crystal	system	theory	remark	thermodynamic transition level ε(0/-1) relative to the valence band maximum of amorphous InGaZnO4 [eV]
oxygen-vacancy–nitrogen complex near the amorphous SiO2/amorphous InGaZnO4 interface (model no. 2)	distance from interface 1 into the amorphous SiO2: 0.4 Å	TASK	one site in one model; the same calculation in HSE06 missed its lab check	0.51